When ZnTe (space group F-43m) doped with 5.6×10²⁰ cm⁻³ Br occupying 3.12% of the Te sublattice (periodically repeated neutral impurity, at the pure host's r2SCAN+rVV10 lattice constants, SOC not included) is calculated with LAK on r2SCAN geometries (remark: not checked against measurements), the band velocity relative to the undoped band's (corrected for the array's band folding, at the Fermi surface) is 1, the spectral weight kept by the unfolded band (at the Fermi surface) is 96 %, the share of the band on Br (at the Fermi surface) is 3.5 % and the share of the band on the replaced atom before doping (at the Fermi surface) is 1.4 %.

We ran DD-r2SCAN on a substitutional B atom adjacent to a substitutional Au atom in diamond cubic Si in Fd-3m (total magnetic moment 1 μB for q = +1 and 2 μB for q = 0) (remark: the spin is unsure) and found that its mass-weighted displacement ΔQ between the charge states (+1/0) is 1.26 amu^½ Å and its largest displacement of an atom between the charge states (+1/0) is 0.07 Å.

We ran r²SCAN on an O atom (bonded to 2 Ga and 2 Zn; 3.51 Å from the defect) at an O vacancy (charge +2; the missing O was bonded to 1 In, 1 Ga and 1 Zn; nearest metals Zn at 1.9 Å, In at 2.2 Å, Zn at 2.5 Å, Ga at 3.1 Å and Zn at 3.4 Å) in InGaZnO4 quenched into the amorphous state at 270 K ps⁻¹ (remark: such values missed their lab check; a learned potential made the glass; includes a lasting rearrangement of the glass) and found that its quadrupole coupling C_Q of ¹⁷O is -2.65 MHz and its field-gradient asymmetry η is 0.64.

When interstitial hydrogen in amorphous indium magnesium oxide (In:Mg = 5:1) (-1 charge state, H–In bond lengths 1.75 Å and 2.31 Å, shortest H···O distance 2.45 Å) is calculated with r²SCAN (remark: a learned potential made the glass; this method's wavenumbers just missed their lab check), the highest harmonic wavenumber of H is 1710 cm-1 and the Bader charge of H is -0.41 e.

When randomly placed F atoms on Mo sites in Mo in Im-3m (3.0 per 100 lattice sites, atoms at rest, averaged over directions) is calculated with r2SCAN + Kubo-Greenwood on PBEsol geometries (remark: many defects may have changed form on relaxing), the residual resistivity is 29.2 μΩ cm and the residual resistivity per defect concentration is 9.7 μΩ cm per % of sites.

We ran G0W0@ωB97X-D3(BJ)//ωB97X-D3(BJ) on gaseous Hf(SH)4 (name: tetrakis(sulfanyl)hafnium) (remark: not checked against measurements) and found that its binding energy of occupied level 1 (counted from the highest, with levels of like energy grouped) is 10.1 eV, its binding energy of occupied level 2 (counted from the highest, with levels of like energy grouped) is 10.4 eV, its binding energy of occupied level 3 (counted from the highest, with levels of like energy grouped) is 10.8 eV, its binding energy of occupied level 4 (counted from the highest, with levels of like energy grouped) is 11.1 eV, its binding energy of occupied level 5 (counted from the highest, with levels of like energy grouped) is 12.1 eV and its binding energy of occupied level 6 (counted from the highest, with levels of like energy grouped) is 14.3 eV.

We ran HSE on a missing O atom adjacent to an In atom occupying a Hf lattice site in m-HfO2 (lowest-energy configuration for each charge state) (remark: not checked against measurements) and found that its relaxation volume (charge +1, Fermi level at the valence band top) is 1.7 Å³, its relaxation volume (charge +1, Fermi level at the conduction band bottom) is 1.8 Å³, its slope of the formation energy with tensile biaxial strain in the (001) plane (charge +1, Fermi level at the valence band top) is 2 meV/% and its slope of the formation energy with tensile strain under uniaxial stress along [100] (charge +1, Fermi level at the valence band top) is 9 meV/%.

We ran harmonic transition-state theory on optB88-vdW//rev-vdW-DF2 on H2* → 2 H* on Ru(10-15) with 2.4 nm⁻² of preadsorbed Me-amd (1.69 nm² cell, Me-amd: N,N'-dimethylacetamidinate) (remark: the same calculation in rev-vdW-DF2 missed its lab check on clean surfaces' barriers; an adsorbed state may be short-lived; it may split as it lands) and found that its log10 of the forward rate constant in s⁻¹ (200 °C) is 8.7, its log10 of the forward rate constant in s⁻¹ (300 °C) is 9.4 and its log10 of the forward rate constant in s⁻¹ (400 °C) is 10.0.

We ran r²SCAN on a free-standing [001] nanowire (d = 0.98 nm) of Ta2Si in I4/mcm (modeled as a periodic Ta16Si8 cell of 24 atoms) (remark: partly reconstructed from the ideal cut; magnetic here, unlike the bulk, perhaps spuriously) and found that its mean change in bond length on relaxing from the ideal cut is -0.9 % and its largest distance between nuclei across the wire is 8.6 Å.

When antipolar o-HfO2 (Pbca) with 6.25% of cation sites occupied by Y and 6.25% by Ta (epitaxially strained to the (001) plane of the polar phase at 0% biaxial strain, in its own lowest-energy orientation, single Hf28Y2Ta2O64 SQS) is calculated with r2SCAN+rVV10 (remark: not checked against measurements), the shortest edge of the pseudocubic cell is 5.008 Å, the middle edge of the pseudocubic cell is 5.030 Å and the longest edge of the pseudocubic cell is 5.239 Å.

When the gas-phase dissociative ionization e⁻ + CrCp(NH2) → Cr(NH2)⁺ + Cp + 2 e⁻ is calculated with ωB97M-V//ωB97X-D3(BJ) (remark: not checked against measurements), the thermochemical threshold energy at 0 K is 10.43 eV.

We ran PBEsol ΔSCF on r2SCAN+rVV10 geometries on a Mg atom (bonded to 4 C, and to 2 N of the surface) of intact adsorbed MgCp2 on clean GaN(10-10) surface (surface coverage 1.01 nm⁻²) (remark: not checked against measurements; partly dissociated, with a bond stretched by over 18%) and found that its core-level Mg 2p3/2 binding-energy shift (relative to Mg bonded to 10 C in gaseous MgCp2) is -0.85 eV.

We ran BEEF-vdW on rev-vdW-DF2 geometries on an ordered monolayer of the alcohol C12H26O (R-OH → RO* + ½ H2, R = dodecyl) on bare Au(111) substrate (5.49 molecules per square nanometre, with 2 in the computational cell) (remark: this kind of calculation missed its lab check; such changes were mostly too negative; without the herringbone reconstruction) and found that its change in work function on coating is -0.50 eV.

When vacancy-assisted Ga migration in NbSi2 in P6222 (substitutional on the Si site, paired with V_Si) is calculated with r²SCAN, the Bader charge of Ga (in the lowest state) is -0.13 e, the magnetic moment of Ga (in the lowest state) is 0 μB, the relaxation volume (in the lowest state) is 1.7 Å³, the shortest Ga-Si distance (in the lowest state) is 2.53 Å and the shortest Ga-Nb distance (in the lowest state) is 2.67 Å.

We ran r²SCAN on an O atom (bonded to 1 In and 2 Ga; 3.48 Å from the defect) at an O vacancy holding one H (charge -1; as H on metal; the missing O was bonded to 2 In and 1 Ga; nearest metals Zn at 1.6 Å, Ga at 1.7 Å, In at 2.3 Å, In at 2.5 Å and In at 3.7 Å) in amorphous In-Ga-Zn oxide (In:Ga:Zn = 1:2:1) (remark: such values missed their lab check; a learned potential made the glass; metals trap two of the electrons, and in HSE06 such forms are almost never as stable as charge +1) and found that its quadrupole coupling C_Q of ¹⁷O is 4.99 MHz and its field-gradient asymmetry η is 0.85.

We ran r2SCAN on HSE06 geometries on an O atom occupying an As lattice site adjacent to a B atom occupying a Ga lattice site in ZB GaAs (charge 0, spin 1/2, about C3v symmetry, nucleus: B with 3 As at 2.06 Å, part of the defect and with the most spin) (remark: this charge is never the stable one) and found that its quadrupole coupling eQVzz/h of ¹¹B is 0.13 MHz and its net spin on the atom (in its Voronoi cell) is 0.597 electrons.

We ran r2SCAN+rVV10 on one CH4 molecule in amorphous phase of GeSe2 (at one cell's bottleneck, in a ring of 10 Ge and 10 Se atoms, centred 2.56 Å from the nearest atom of the undisturbed glass, closest contact H to Se 2.61 Å, at the transition state) (remark: a learned potential made the glass) and found that its harmonic wavenumber of the guest with the glass held still (highest mode) is 3150 cm-1, its harmonic wavenumber of the guest with the glass held still (2nd highest mode) is 3130 cm-1, its harmonic wavenumber of the guest with the glass held still (3rd highest mode) is 3120 cm-1, its harmonic wavenumber of the guest with the glass held still (4th highest mode) is 2990 cm-1, its harmonic wavenumber of the guest with the glass held still (5th highest mode) is 1540 cm-1 and its harmonic wavenumber of the guest with the glass held still (6th highest mode) is 1530 cm-1.

When B on Si's site next to S on O's site in α-quartz SiO2 in P3221 (charge 0, spin 1/2, about C1 symmetry, nucleus: O with 2 Si at 1.61 to 1.62 Å, 2.96 Å from the atom with the most spin) is calculated with DD-PBE0 on HSE06 geometries, the isotropic ¹⁷O hyperfine coupling a is -2.44 MHz, the axial ¹⁷O hyperfine coupling b (A∥ = a + 2b) is -3.08 MHz, the quadrupole coupling eQVzz/h of ¹⁷O is -5.28 MHz and the net spin on the atom (in its Voronoi cell) is 0.017 electrons.

We ran r2SCAN-D4//ωB97X-D3(BJ) on the gas-phase protolysis Pt(acac)2 + CH3CH(CH3)OH → Pt(CH3CH(CH3)O)(acac) + Hacac (Hacac: acetylacetone (enol), acac: acetylacetonate) (remark: the same calculation in ωB97M-V missed its lab check on transition metals' reaction enthalpies; a species has a lower, rearranged form) and found that its reaction enthalpy at 298 K is 153.5 kJ/mol.

When a surface Ga atom (bonded to 3 O, and to F of the adsorbate; 0.2 Å below the adsorbate-free surface's top heavy atom; one of 2 alike) beside reacted MoF6 (split into F4Mo (on Ga and O) and 2 × F (on Ga)) on bare β-Ga2O3(010) (coverage 0.73 per nm²) is calculated with HSE06 ΔSCF on r2SCAN+rVV10 geometries (remark: its lab check passed, but had no case like this; the surface is metastable, as it has a lower form; its calibration, in a metal, may not carry over; other products may be lower), the core-level Ga 2p3/2 binding energy (from the vacuum level of the adsorbate-free surface, calibrated to one measured line) is 1123.48 eV.

We ran r2SCAN with a full core hole on an O atom (neighbours In at 2.11 Å (which has 6 O), In at 2.14 Å (5 O), In at 2.15 Å (6 O), In at 2.58 Å (7 O)) in non-crystalline In-Ga oxide of metal composition In:Ga = 3:1 (quenched sample no. 7, free of defects, convolved with a 1 eV broadening function, energies calibrated on the observed peak of ZnO) (remark: such values missed their lab check; a learned potential made the glass) and found that its onset of the O K-edge absorption (where the cross-section reaches 0.25 Mb) is 531.37 eV, its centroid of the O K-edge absorption (over 528 to 548 eV) is 538.26 eV, its peak energy of the O K-edge absorption (1st of 3 peaks) is 532.7 eV, its peak energy of the O K-edge absorption (2nd of 3 peaks) is 537.5 eV and its peak energy of the O K-edge absorption (3rd of 3 peaks) is 544.2 eV.

When the band of the symmetric C-H stretch of CH3 bonded to Si (3 modes per cell) at the reacting site before the step SiMe3* → SiMe2* + Me* (earlier: SiMe3(NMe2) dissociates at its bond to NMe2) on adsorbate-free Al(111) (1.1 nm² supercell) is calculated with r2SCAN+rVV10, the mean length of the stretching bonds is 1.096 Å and the Cartesian force constant between the bond's two atoms (along the bond) is 29.6 eV/Å².

When an O atom (bonded to 3 In and 1 Zn at 2.04 to 2.23 Å) in a-InGaZnO (In:Ga:Zn = 3:2:1) (non-defective cell, melt-quench realization 6) is calculated with r2SCAN with semicore states (remark: such values missed their lab check; a learned potential made the glass), the quadrupole coupling C_Q of ¹⁷O is -2.13 MHz.

We ran PBEsol ΔSCF on HSE06 geometries on a Si atom (bonded to 1 O at 1.65 Å and 3 Si at 2.38 to 2.49 Å; 1.3 Å from the defect's centre; 0.4 Å into the Si from the Si/SiO2 interface at the channel's upper face) at an O vacancy (charge 0; 0.1 Å into the amorphous SiO2 from the Si/SiO2 interface at the channel's upper face) in a stack of Si(001)/SiO2/ZrO2 stack (remark: atoms' shifts narrowly missed their lab check; one small model of the interface; the frozen core made Si's shifts 12% too large in test molecules) and found that its core-level Si 2p binding-energy shift (relative to the mean line inside the Si without the defect) is 1.07 eV, its initial-state part of the Si 2p shift (relative to the mean line inside the Si without the defect) is 0.80 eV and its final-state (screening) part of the Si 2p shift (relative to the mean line inside the Si without the defect) is 0.27 eV.

When an O atom (neighbours In at 2.15 Å (which has 6 O), In at 2.15 Å (5 O), In at 2.21 Å (6 O), In at 2.38 Å (4 O); 3.65 Å from the defect) at an O vacancy holding one H (charge 0; as H on metal; the missing O was bonded to 2 In and 2 Zn; nearest metals Zn at 1.9 Å, In at 2.3 Å, In at 2.3 Å, Zn at 2.5 Å and Zn at 3.1 Å) in a-InGaZnO (In:Ga:Zn = 3:1:1) is calculated with r²SCAN (remark: a learned potential made the glass; it may ionize in a larger cell; this form is never the stable one in HSE06), the net s spin on the atom (in its PAW sphere) is 0.005 electrons and the net p spin on the atom (in its PAW sphere) is 0.025 electrons.

We ran non-spin-polarized r2SCAN+rVV10//rev-vdW-DF2 in VASP on the reaction CHNH* → HCN* + H* on RuAl(110) (remark: the same calculation in rev-vdW-DF2 missed its lab check; these minima needn't be the lowest) and found that its forward barrier from the local minimum just before the transition state is 1.243 eV and its reverse barrier from the local minimum just after the transition state is 1.563 eV.

We ran optB86b-vdW on r2SCAN geometries on In migration by the vacancy mechanism in NbN in P-6m2 (on Nb's site, paired with a vacancy of Nb) (remark: not checked against measurements; activation energies built on it missed their lab check) and found that its migration barrier (within the (001) plane) is 3.08 eV, its upper bound on the migration barrier (in all three dimensions) is 3.34 eV and its top of the highest hop in which the guest moves (above the lowest guest-vacancy pair) is 1.35 eV.

We ran transition-state theory on ωB97M-V//r2SCAN+rVV10 on the ligand transfer O* + POCl3 → O-POCl2* + Cl*, which hands Cl to a top In atom (originally bonded to 5 O) on clean In2O3(111), bixbyite (D5_3) structure (surface unit cell of 1.78 nm²) (remark: not checked against measurements; the ligand ends on another atom) and found that its log10 of the rate constant of crossing the barrier in s⁻¹ (from the start of the path, 150 °C) is 8.1, its log10 of the rate constant of crossing the barrier in s⁻¹ (from the start of the path, 250 °C) is 8.9 and its log10 of the rate constant of crossing the barrier in s⁻¹ (from the start of the path, 350 °C) is 9.4.

We ran rev-vdW-DF2 on solid Fe(C14H16) (C14H16 has SMILES CC(CCc1ccc[cH-]1)c1ccc[cH-]1) (molecular crystal, space group P21/c, 4 formula units per primitive cell) (remark: this method missed its lab check on differences between like compounds) and found that its change in zero-point energy on sublimation is -3.8 kJ/mol.

We ran LAK on r2SCAN geometries on a Ga atom (bonded to 4 O; to 5 O without the defect; 2.30 Å from the defect) at an O vacancy holding one H (charge +1; as H on metal; the missing O was bonded to 2 In and 2 Ga; nearest metals Ga at 1.8 Å, In at 2.2 Å, Ga at 2.3 Å, In at 2.4 Å and Ga at 3.4 Å) in non-crystalline In-Ga oxide of metal composition In:Ga = 2:1 (remark: such values missed their lab check; a learned potential made the glass; the structure isn't a minimum in HSE06) and found that its quadrupole coupling C_Q of ⁷¹Ga is 37.2 MHz.

We ran B3LYP-D4/C-PCM on the third intermediate in the aqueous cleavage of the Si-Si bond of SiF3-SiH2PH2 (a cluster model of phosphorus-doped silicon) by HF2⁻ (3 further explicit waters, etchant at 1 mol/L, associative path; at this point: with the bond broken and a new group on the center) and found that its Si-Si distance (bond to the leaving group) is 4.571 Å.

When the Ga(CH3)3···(CH3)2NNH2 reactant complex on the gas-phase protonolysis pathway to Ga(CH3N(CH3)NH)(CH3)2 + CH4 (singlet state) is calculated with PBE0-D3(BJ)//ωB97X-D3(BJ) (remark: not checked against measurements), the enthalpy at 298 K relative to the separated reactants is -81.3 kJ/mol.